| Compound | Space group | Case | Theory | Remark | Result |
|---|---|---|---|---|---|
| L12 Fe₃Ge | - | (111)-oriented surface, 4.2 Å film | PET-OMat-S (machine-learned potential) | - | surface energy 1.6 J/m2 |
| FeBi₂F₈ | C2/m | (010)-oriented surface, 11.0 Å film | r2SCAN | - | magnetic moment 0.4 μB/atom |
| Y2Sb | I4/mmm | (100) surface, 6.6 Å film | HSE06 | doubtful: it includes the strain energy of another functional's geometry | surface energy 0.9 J/m2 |
| Ti₃Ni₃GeSi₂ | P6̄2m | (101̄0)-oriented surface, 15.8 Å film | LDA | doubtful: it includes the strain energy of another functional's geometry | surface energy 3.0 J/m2 |
| WCoPt2 | I4/mmm | (100) surface, 5.7 Å film | r2SCAN | - | mean distance to the nearest neighbour 2.654 Å; distance between the film's outermost nuclei 3.826 Å; shortest distance between two atoms 2.639 Å |
| Zr₄FeGa | P4/mcc | (110)-oriented surface, 4.6 Å film | HISS | doubtful: it includes the strain energy of another functional's geometry | surface energy 1.8 J/m2 |
| Mn₂CoPtNi₂Al₂ | P4̄m2 | neutral Al_Pt, 32-atom cell | PBEsol+DMFT | - | largest lasting moment of a d shell in the paramagnet 3.363 μB; largest instantaneous moment of a d shell 3.551 μB |
| Bi₃TeSe₃ | P2₁/m | (010)-oriented surface, 4.0 Å film | r2SCAN | - | work function 4.5 eV |
| SrIrZnGa | R3m | neutral V_Sr, 32-atom cell, from the pure elements | SevenNet-l3i5 (machine-learned potential) | - | formation energy 2.1 eV |
| TlAlSe₂ | I4/mcm | - | MS0 | - | volume 27 Å³/atom |
| Co4CuSe8 | F-43m | (001) surface, 4.9 Å film | PBEsol | - | computed band gap 0.0 eV |
| VSe₂H | R3m | - | MACE-MPA-0+D3(BJ) (machine-learned potential) | - | volume 15 Å³/atom |
| Nb₁₀Ge₇ | P3̄1m | neutral Hᵢ, 34-atom cell | r2SCAN | - | largest shift of a host atom 0.053 Å |
| InSe₃ | P1 | - | PET-OMat-S+D3(BJ) (machine-learned potential) | without LO-TO splitting | highest zone-center phonon 236 cm-1 |
| Fe₇Co₂ | P3̄m1 | (101̄0)-oriented surface, 3.4 Å film | PBEsol | - | mean distance to the nearest neighbour 2.264 Å; distance between the film's outermost nuclei 2.381 Å; shortest distance between two atoms 2.173 Å |
| MgTa₂S₄ | Imm2 | neutral V_S (4-fold site), 35-atom cell, from the pure elements | rev-vdW-DF2 | doubtful: it includes the strain energy of another functional's geometry | formation energy 3.8 eV |